DFT results

[transition-state theory on CCSD(T)//PBE0-D3(BJ)] gas-phase reaction MgCp2 + NH3 → MgCp(NH2) + CpH (remark: not checked against measurements; the saddle lies below the separated products; the barrier from the reactants' complex may be much higher): log10 k_eff (s⁻¹) per molecule at 100 Pa co-reactant pressure and 200 °C = -5.7, log10 k_eff (s⁻¹) per molecule at 100 Pa co-reactant pressure and 300 °C = -4.1, log10 k_eff (s⁻¹) per molecule at 100 Pa co-reactant pressure and 400 °C = -3.0